Simulation summary

1. bare Cu(111), ordered monolayer of the carboxylic acid C9H18O2 (R-COOH → RCOO* + ½ H2, R = octyl): rev-vdW-DF2 (remark: this kind of calculation missed its lab check) grafting density giving the lowest per-molecule energy (of 3.64, 4.55 and 5.21) 4.55 molecules/nm²